RPBE//rev-vdW-DF2 gives H elimination from cyclo[CH(SiH)CHCHCHCH]* to give cyclo[CH(Si)CHCHCHCH]* + H* on the Si-terminated (112) face of tetragonal MoSi$_2$ (remark: not checked against measurements; the surface itself rearranges) an energy of reaction with all species adsorbed separately of -0.38 eV.
r2SCAN+rVV10 predicts that the reaction PhCOOH → C7H5O2* + H* (by C-H scission; PhCOOH = benzoic acid) on bare W(110) (1.13 nm² cell) (remark: not checked against measurements) has a ΔE$_r$ for forming the adsorbed products from the non-interacting reactants of -4.48 eV.
rev-vdW-DF2 predicts that the reaction of adsorbed H$_2$ with adsorbed Cl to give adsorbed HCl and adsorbed H on Ru(0001) pre-covered with 6.9 Cl atoms per nm² (surface cell area 1.02 nm²) (remark: not checked against measurements; an adsorbed state may be short-lived) has an energy of reaction with all species adsorbed separately of 0.20 eV.
HSE06-D3(BJ)//r2SCAN+rVV10 predicts that the reaction O-H* + RuCp2 → O-Ru(C5H5)* + CpH (RuCp2 = bis(cyclopentadienyl)ruthenium) at a full inhibitor layer of bis(dimethylamino)dimethylsilane (bound by SiMe2(NMe2)2 + H* → SiC4H12N* + C2H7N; 2.1 per nm²) on OH-terminated amorphous SiO$_2$ (4.1 OH nm⁻²) (1.45 nm² supercell) (remark: not checked against measurements; one patch of a glass that a learned potential made; the separated products may be too high; the slab has a lower form) has a ΔE, separated reactants → separated products of 2.32 eV.
optB88-vdW//rev-vdW-DF2 predicts that the surface step CHCCH* + O* → CHCC* + OH* on the (321) face of molybdenum (remark: not checked against measurements) has an energy of reaction with all species adsorbed separately of 0.25 eV.
optB88-vdW//rev-vdW-DF2 gives the reaction Mo(NH)Cl3* → Mo(NH)Cl2* + Cl* on Mo/N-terminated β-Mo2N(001) (remark: this method puts whole depositions too far uphill; the program warned about an electronic state) an energy of reaction with all species adsorbed separately of 0.19 eV.
optB88-vdW//rev-vdW-DF2 predicts that the elementary step SiI$_2$CH$_3$* → SiICH$_3$* + I* on the Si-terminated (011) surface of PtSi (axes b < a < c) (remark: not checked against measurements) has an energy of reaction with all species adsorbed separately of -0.26 eV.
r2SCAN+rVV10 gives the reaction SiH2* → SiH* + H* (decomposition of an adsorbed fragment; the group's H moves to a surface Si atom that is bonded to its site) bridging neighbouring atoms of two dimers in one row (Si and Si) on otherwise clean Si(001)-2×1 with one C atom substituted at the nearest equivalent top-layer site that is not bonded to the site (2.36 nm² surface cell) (remark: not checked against measurements; a state with two lone dangling bonds may have a lower, spin-polarized form) a reaction energy (ΔE$_{rxn}$) of 0.02 eV.